Simulation summary

r2SCAN+rVV10 gives pseudomorphic Co on graphene a misfit strain εm of the film, referenced to its own hcp (0001) (tensile positive) of -0.4 %.
DFT-r2SCAN gives the Σ17 (410)[001] symmetric tilt grain boundary in rock-salt HfN a largest cavity radius, center to nearest nucleus of 2.33 Å.
r2SCAN+rVV10 gives H2O2 adsorbed on TiN(111) terminated by a complete O layer on the sites of the next N layer (coverage 1.08 per nm², reacted: split into 2 × OH (on Ti), 1 O-O bond opened) (remark: not checked against measurements; an idealized termination; other products may be lower) an E_ads for reactive adsorption from the gas phase (negative if exothermic) of -4.81 eV.
rev-vdW-DF2 predicts that an adsorbed H atom on the Si-terminated CoSi2(111) surface precovered with 6.3 I atoms/nm² (slab area 1.12 × 10⁻¹⁴ cm² per cell) (remark: the layer rearranges into a lower form than its reference) has a d_min(H–Co), adsorbate H to surface Co of 1.55 Å and a d_min(H–Si), adsorbate H to surface Si of 1.81 Å.
harmonic transition-state theory on RPBE//rev-vdW-DF2 predicts that SiHCl3* ⟶ SiHCl2* + Cl* at the Si-terminated (011) facet of RhSi (MnP structure type, lattice constants b < a < c) (remark: the path may rise further; only an estimate, as no saddle converged) has a log10(k_rev/s⁻¹) at 300 °C, per site at unit coverages of -0.1 and a log10 γ at 300 °C, γ = reaction probability per gas-surface collision of -8.3.
rev-vdW-DF2 gives cyclo[C(CHCH3)CHCHCHCH]_ads → cyclo[C(CHCH2)CHCHCHCH]_ads + H_ads at the Al/Co-terminated CoAl(110) surface a TS C···H distance (bond cleavage) of 1.43 Å, a TS imaginary mode frequency with a frozen slab (absolute value) of 810 cm⁻¹, a net charge on the adsorbate at the saddle point (Bader partitioning) of -1.13 e and a ZPE correction to the forward barrier of -0.15 eV.
binary-encounter-Bethe (BEB) theory on Hartree-Fock orbitals with an ωB97M-V threshold gives gaseous GaClI (name: chloroiodogallium) (remark: not checked against measurements) a σ_ion (total, electron impact, 70 eV) of 11.1 Å², a σ_ion (total, electron impact, 100 eV) of 10.4 Å², a σ_ion (total, electron impact, 200 eV) of 7.91 Å², a σ_ion (total, electron impact, 500 eV) of 4.62 Å² and a σ_ion (total, electron impact, 1000 eV) of 2.83 Å².
r2SCAN with HSE06 band edges predicts that F(i) in cubic boron nitride (remark: a lower state may be missing; the host's gap may be too narrow) has a (1+/0) defect level above the top of the valence band of 2.84 eV, a (1+/0) defect level below the bottom of the conduction band of 2.95 eV, a (0/1−) defect level above the top of the valence band of 3.84 eV and a (0/1−) defect level below the bottom of the conduction band of 1.95 eV.